{"compound": "AsTi", "space_group": "Fm-3m", "system": "ε_biax = -3% in the (001) plane", "method": "DFT (PBE)", "density [g/cm³]": 6.153, "mean distance to the nearest neighbour [Å]": 2.517, "shortest distance from As to its first shell of neighbours [Å]": 2.517, "longest distance from As to its first shell of neighbours [Å]": 2.616, "strain normal to the (001) plane [%]": 0.804}
{"compound": "Sr2ZrRuO6", "space_group": "I4/m", "method": "DFT (PBE)", "density [g/cm³]": 5.809, "mean distance to the nearest neighbour [Å]": 2.136, "lattice constant a [Å]": 5.699, "lattice constant c [Å]": 8.161, "mean distance from the Ru site to its 6 nearest neighbours [Å]": 1.998}
{"compound": "Mo2Ti", "space_group": "I4/mmm", "method": "DFT (PBE)", "density [g/cm³]": 8.373, "mean distance to the nearest neighbour [Å]": 2.707, "lattice constant a [Å]": 3.146, "lattice constant c [Å]": 9.606, "mean distance from the Ti site to its 8 nearest neighbours [Å]": 2.777}
{"compound": "SnNiPF", "space_group": "P4/mmm", "method": "DFT (PBE)", "density [g/cm³]": 5.416, "mean distance to the nearest neighbour [Å]": 2.240, "lattice constant a [Å]": 3.944, "lattice constant c [Å]": 4.481, "mean distance from the Ni site to its 2 nearest neighbours [Å]": 2.240}
{"compound": "SnYSbS4", "space_group": "I-4m2", "method": "DFT (PBE)", "density [g/cm³]": 4.328, "mean distance to the nearest neighbour [Å]": 2.739, "lattice constant a [Å]": 5.595, "lattice constant c [Å]": 11.22, "mean distance from the Y site to its 6 nearest neighbours [Å]": 2.778}
{"compound": "α-Sn", "space_group": "Fd-3m", "system": "ε_biax = -1% in the (001) plane", "method": "DFT (PBEsol)", "density [g/cm³]": 5.738, "mean distance to the nearest neighbour [Å]": 2.816, "shortest distance from Sn to its first shell of neighbours [Å]": 2.816, "longest distance from Sn to its first shell of neighbours [Å]": 2.816, "strain normal to the (001) plane [%]": 1.047, "experimental value": "unstrained Sn (grey tin, Fd-3m): density = 5.75 g/cm³ (293 K)"}
{"compound": "AlO6Pb2Ta", "space_group": "P4/mmm", "method": "DFT (PBEsol)", "density [g/cm³]": 9.804, "mean distance to the nearest neighbour [Å]": 2.083, "lattice constant a [Å]": 3.946, "lattice constant c [Å]": 7.815, "mean distance from the Pb site to its 4 nearest neighbours [Å]": 2.598}
{"compound": "CdCrS2", "space_group": "R3m", "method": "DFT (PBEsol)", "density [g/cm³]": 4.279, "mean distance to the nearest neighbour [Å]": 2.395, "lattice constant a [Å]": 3.948, "lattice constant c [Å]": 19.71, "mean distance from the S site to its 4 nearest neighbours [Å]": 2.437}
{"compound": "Cs2F6Pb", "space_group": "Fm-3m", "method": "DFT (PBE)", "density [g/cm³]": 4.564, "mean distance to the nearest neighbour [Å]": 2.387, "lattice constant a [Å]": 9.489, "mean distance from the Pb site to its 6 nearest neighbours [Å]": 2.108}
{"compound": "Se", "space_group": "C2/m", "system": "1.5 GPa", "method": "PBE+D3(BJ)", "density [g/cm³]": 6.081, "mean distance to the nearest neighbour [Å]": 2.659, "shortest distance from Se to another atom [Å]": 2.645, "experimental value": "Se (phase not stated) at ambient pressure: density = 4.79 g/cm³ (at STP)"}
{"compound": "AlGeInO7Si", "space_group": "P1", "method": "DFT (PBE)", "density [g/cm³]": 4.655, "mean distance to the nearest neighbour [Å]": 1.746, "lattice constant a [Å]": 4.744, "lattice constant b [Å]": 5.273, "lattice constant c [Å]": 5.330, "mean distance from the Al site to its 6 nearest neighbours [Å]": 1.946}
{"compound": "C6GeSn3", "space_group": "Cm", "method": "DFT (PBE)", "density [g/cm³]": 4.944, "mean distance to the nearest neighbour [Å]": 1.778, "lattice constant a [Å]": 20.53, "lattice constant b [Å]": 2.663, "lattice constant c [Å]": 6.205, "β of the conventional cell [°]": 97.35}
{"compound": "Ir4ScSm", "space_group": "F-43m", "method": "DFT (PBEsol)", "density [g/cm³]": 15.56, "mean distance to the nearest neighbour [Å]": 2.778, "lattice constant a [Å]": 7.439, "mean distance from the Sm site to its 16 nearest neighbours [Å]": 3.119}
{"compound": "B3N2As", "space_group": "Cm", "method": "rev-vdW-DF2", "density [g/cm³]": 3.552, "mean distance to the nearest neighbour [Å]": 1.567, "lattice constant a [Å]": 4.712, "lattice constant b [Å]": 8.284, "lattice constant c [Å]": 3.448, "β of the conventional cell [°]": 109.9}
{"compound": "AlN2Sc", "space_group": "Fd-3m", "method": "DFT-LDA", "density [g/cm³]": 4.348, "mean distance to the nearest neighbour [Å]": 2.095, "lattice constant a [Å]": 8.484}
{"compound": "NbSSe", "space_group": "P-3m1", "method": "PBE+D3(BJ)", "density [g/cm³]": 5.669, "mean distance to the nearest neighbour [Å]": 2.504, "lattice constant a [Å]": 3.366, "lattice constant c [Å]": 12.18, "mean distance from the Nb site to its 6 nearest neighbours [Å]": 2.529}
{"compound": "Sc2AlGa3N6", "space_group": "Cm", "method": "DFT (PBE)", "density [g/cm³]": 5.300, "mean distance to the nearest neighbour [Å]": 2.008, "lattice constant a [Å]": 9.447, "lattice constant b [Å]": 4.345, "lattice constant c [Å]": 6.346, "β of the conventional cell [°]": 99.43}
{"compound": "NbO5W", "space_group": "Amm2", "method": "DFT (PBEsol)", "density [g/cm³]": 6.288, "mean distance to the nearest neighbour [Å]": 1.915, "lattice constant a [Å]": 3.826, "lattice constant b [Å]": 3.810, "lattice constant c [Å]": 12.93, "mean distance from the Nb site to its 5 nearest neighbours [Å]": 1.943}
{"compound": "MoNbS2Se2", "space_group": "Pm", "method": "PBE+D3(BJ)", "density [g/cm³]": 6.042, "mean distance to the nearest neighbour [Å]": 2.466, "lattice constant a [Å]": 5.699, "lattice constant b [Å]": 3.293, "lattice constant c [Å]": 6.337, "β of the conventional cell [°]": 108.3}
{"compound": "La", "space_group": "Im-3m", "method": "r2SCAN meta-GGA", "density [g/cm³]": 6.014, "mean distance to the nearest neighbour [Å]": 3.680, "lattice constant a [Å]": 4.249, "mean distance from the La site to its 8 nearest neighbours [Å]": 3.680, "experimental value": "density = 5970 kg/m³ (γ, bcc, high-temperature phase, stable above 868 C), a = 4.265 Å (γ, bcc, W type, phase stable above 1141 K)"}
{"compound": "Ti3Ir3GeSi2", "space_group": "P-6", "method": "DFT (PBEsol)", "density [g/cm³]": 10.81, "mean distance to the nearest neighbour [Å]": 2.486, "lattice constant a [Å]": 6.329, "lattice constant c [Å]": 3.758, "mean distance from the Ir site to its 12 nearest neighbours [Å]": 2.731}
{"compound": "B2 AlRu", "system": "ε_biax = +2.4% in the (001) plane", "method": "r2SCAN meta-GGA", "density [g/cm³]": 7.806, "mean distance to the nearest neighbour [Å]": 2.607, "shortest distance from Ru to its first shell of neighbours [Å]": 2.607, "longest distance from Ru to its first shell of neighbours [Å]": 2.607, "strain normal to the (001) plane [%]": -2.025, "experimental value": "unstrained AlRu (CsCl type (B2), Pm-3m): density = 7.87 g/cm³ (theoretical density)"}
{"compound": "KBaH3", "space_group": "Pm-3m", "method": "DFT (PBEsol)", "density [g/cm³]": 2.997, "mean distance to the nearest neighbour [Å]": 2.508, "lattice constant a [Å]": 4.633, "mean distance from the K site to its 6 nearest neighbours [Å]": 2.316}
{"compound": "GaAlO3", "space_group": "R-3c", "method": "DFT (PBE)", "density [g/cm³]": 5.046, "mean distance to the nearest neighbour [Å]": 1.861, "lattice constant a [Å]": 4.996, "lattice constant c [Å]": 13.22, "mean distance from the Ga site to its 12 nearest neighbours [Å]": 2.589}